Computed values

r2SCAN with HSE06 band edges gives 6H-SiC (0001) covered by ZrAl₃ (remark: this method failed its lab check) an electron barrier of 0.81 eV and a hole barrier of 2.10 eV.

r2SCAN+rVV10 with HSE06 band edges predicts that orthorhombic KO (010) covered by rhombohedral NiS (02-21) (remark: this method failed a lab check: a barrier's change between two metals on one substrate) has an electron barrier of 3.30 eV and a hole barrier of 0.94 eV.

r2SCAN+rVV10 with HSE06 band edges predicts that the Mo (110)/ML MoSSe (Se side down) junction (remark: this method failed a lab check: a barrier's change between two contacts, against spectra) has an electron barrier of 0.867 eV and a hole barrier of 1.081 eV.

r2SCAN+rVV10 with HSE06 band edges gives P63/mmc Ti2AlN(0001) on P4/nmm SnO(001) (remark: this method failed a lab check: a barrier's change between two metals on one substrate) an electron barrier of -0.11 eV and a hole barrier of 0.35 eV.

r2SCAN+rVV10 with HSE06 band edges gives P-62m Pd2Si(11-21) on R3m GeTe(11-20) (remark: this method failed a lab check: a barrier's change between two metals on one substrate) an electron barrier of 0.75 eV.

r2SCAN+rVV10 with HSE06 band edges predicts that Au (111) on CuAlO₂ (01−12) has an electron barrier of 2.04 eV.

r2SCAN with HSE06 band edges gives AlGaN₂ (0001) covered by WGe₂ (remark: this method failed its lab check) an electron barrier of 1.46 eV and a hole barrier of 2.73 eV.

r2SCAN+rVV10 with HSE06 band edges predicts that orthorhombic K₂S₃ (100) covered by rhombohedral Ni₃S₂ (10-11) (remark: this method failed a lab check: a barrier's change between two metals on one substrate) has an electron barrier of 1.15 eV and a hole barrier of 1.22 eV.

r2SCAN with hybrid band edges predicts that the a-B₀.₆Ti₀.₄O₁.₇/GaAs insulator-semiconductor interface (remark: a learned potential made the glass; this method failed its lab check) has an electron barrier of 1.27 eV and a hole barrier of 4.026 eV.

r2SCAN with HSE06 band edges gives BeTe (001) covered by Yb (remark: this method failed a lab check: a barrier's change between two contacts on one III–V crystal; this method failed a lab check: a barrier's change between two nitrides or other such compounds on Si or Ge) an electron barrier of 0.67 eV and a hole barrier of 1.74 eV.

r2SCAN+rVV10 with HSE06 band edges gives rhombohedral KErS₂ (10-14) covered by cubic FeCo (110) (remark: this method failed a lab check: a barrier's change between two metals on one substrate; 4f levels left out) an electron barrier of 0.64 eV and a hole barrier of 2.56 eV.

r2SCAN+rVV10 with HSE06 band edges predicts that P6/mmm YSi2(11-20) on Fm-3m HgF2(111) (remark: this method failed a lab check: a barrier's change between two metals on one substrate) has an electron barrier of -0.17 eV and a hole barrier of 2.65 eV.

r2SCAN with HSE06 band edges gives InAs (110) covered by YNi (remark: this method failed its lab check) an electron barrier of -0.54 eV and a hole barrier of 0.79 eV.

r2SCAN with HSE06 band edges gives AlGaN₂ (000-1) covered by ScGa₃ (remark: this method failed its lab check) an electron barrier of 1.87 eV and a hole barrier of 2.31 eV.

r2SCAN with HSE06 band edges gives Si (111) covered by YSi, with Se segregation (remark: this method failed its lab check) an electron barrier of 0.61 eV and a hole barrier of 0.51 eV.

DFT-HSE06 gives interfacial W occupying the Ti site in the C54-TiSi₂(311)/Si(111) contact (1.3×10¹⁴ per cm²) (remark: a nearly equal site gives another shift; an idealized interface; the same calculation in r2SCAN failed its lab check) an electron barrier of 0.38 eV and a hole barrier of 0.77 eV.

r2SCAN with HSE06 band edges gives BP (110) covered by Zr₃Au (remark: this method failed its lab check) an electron barrier of 1.44 eV and a hole barrier of 0.51 eV.

r2SCAN with hybrid band edges predicts that the a-B₂O₃/GaSb insulator-semiconductor interface (remark: a learned potential made the glass; this method failed its lab check) has an electron barrier of 4.149 eV and a hole barrier of 5.718 eV.

r2SCAN+rVV10 with HSE06 band edges gives SiC (100) (F-43m) covered by cubic ErSb (100) (remark: this method failed a lab check: a barrier's change between two metals on one substrate; 4f levels left out) an electron barrier of 0.33 eV and a hole barrier of 1.89 eV.

r2SCAN+rVV10 with HSE06 band edges gives Ta (110) on β-gallia-structured Al₂O₃ (100) an electron barrier of 2.12 eV.

r2SCAN with HSE06 band edges gives InGaAs₂ (110) covered by LaSi (remark: this method failed a lab check: a barrier's change between two contacts on one III–V crystal; this method failed a lab check: a barrier's change between two nitrides or other such compounds on Si or Ge) an electron barrier of -0.07 eV and a hole barrier of 0.59 eV.

r2SCAN with HSE06 band edges predicts that 4H-SiC (000-1) covered by RhPb (remark: this method failed its lab check) has an electron barrier of 1.14 eV and a hole barrier of 2.00 eV.

r2SCAN with HSE06 band edges gives 6H-SiC (000-1) covered by TaSn₂ (remark: this method failed its lab check) an electron barrier of 2.22 eV and a hole barrier of 0.69 eV.

r2SCAN with HSE06 band edges gives In₂AsP (001) covered by ZrRu (remark: this method failed its lab check) an electron barrier of -0.07 eV and a hole barrier of 0.82 eV.

r2SCAN with hybrid band edges predicts that amorphous Zr0.8Ga0.2O1.9 on GaN (remark: a learned potential made the glass; this method failed a lab check: barrier for electrons) has an electron barrier of 1.258 eV.

r2SCAN with HSE06 band edges predicts that In₂AsP (110) covered by MoNi₃ (remark: this method failed its lab check) has an electron barrier of -0.17 eV and a hole barrier of 0.92 eV.

r2SCAN with HSE06 band edges predicts that β-Ga₂O₃ (100) covered by CuTe (remark: this method failed its lab check) has an electron barrier of 1.41 eV and a hole barrier of 2.78 eV.

r2SCAN+rVV10 with HSE06 band edges gives monolayer phosphorene on HfSiS (remark: this method failed a lab check: a barrier's change between two contacts, against spectra) an electron barrier of 0.788 eV and a hole barrier of 0.73 eV.

r2SCAN+rVV10 with HSE06 band edges predicts that tetragonal MnO₂ (100) covered by tetragonal TiAl₃ (001) (remark: this method failed a lab check: a barrier's change between two metals on one substrate) has an electron barrier of 0.19 eV and a hole barrier of 1.59 eV.

r2SCAN with HSE06 band edges gives AlP (001) covered by Er₃Si₅ (remark: this method failed a lab check: a barrier's change between two contacts on one III–V crystal; this method failed a lab check: a barrier's change between two nitrides or other such compounds on Si or Ge; 4f levels left out) an electron barrier of 0.24 eV and a hole barrier of 2.02 eV.

r2SCAN+rVV10 with HSE06 band edges predicts that Fm-3m Ir(100) on Pna21 CdP2(100) (remark: this method failed a lab check: a barrier's change between two metals on one substrate) has an electron barrier of 1.09 eV and a hole barrier of 1.03 eV.

r2SCAN+rVV10 with HSE06 band edges predicts that cubic MgAl₂O₄ (100) covered by hexagonal MoN (10-10) (remark: this method failed a lab check: a barrier's change between two metals on one substrate) has an electron barrier of 2.82 eV and a hole barrier of 4.45 eV.